With optB88-vdW//rev-vdW-DF2, we obtain for *NH$_3$ → *NH$_2$ + *H on Mo(321) predosed with fluorine to 10.8 atoms nm⁻² (slab cell with a surface area of 1.11 nm²) (remark: the same calculation in rev-vdW-DF2 missed its lab check on clean surfaces' barriers; any barrier to entering the layer is left out) a TS energy vs. gas-phase reactant of 0.26 eV.

With r2SCAN+rVV10//rev-vdW-DF2, we obtain for the reaction Ru(dmpd)2* → Ru(dmpd)* + dmpd* on Ru(0001) precovered with 7.5 O per nm² (1.59 nm² cell, dmpd: 2,4-dimethylpentadienyl) (remark: the same calculation in rev-vdW-DF2 missed its lab check on clean surfaces' barriers; the barrier may be far too high, as the path may not begin at the reactant's lowest pose; any barrier to entering the layer is left out; DFT didn't follow the whole path; the saddle is mainly another motion than the bond's breaking) a TS energy vs. gas-phase reactant of -0.76 eV.

Calculations on the reaction Rh(acac)(cod)* → Rh(cod)* + acac* on Rh(111) precovered with 23.5 B per nm² (1.57 nm² cell, acac: acetylacetonate, cod: 1,5-cyclooctadiene) with optB88-vdW//rev-vdW-DF2 (remark: the same calculation in rev-vdW-DF2 missed its lab check on clean surfaces' barriers; the layer has a lower arrangement that the search missed; the barrier may be far too high, as the path may not begin at the reactant's lowest pose; the saddle has no imaginary mode on a rigid slab; the surface itself rearranges; the search may have missed a lower arrangement of the layer; DFT didn't follow the whole path; the saddle is mainly another motion than the bond's breaking) yield a TS energy vs. gas-phase reactant of -2.26 eV.